At the r²SCAN+rVV10 level, NiNbSe5 in Cmcm shows a reflectance (450 nm) of 36 %, a reflectance (550 nm) of 47 %, a reflectance (633 nm) of 49 % and a reflectance (650 nm) of 49 %.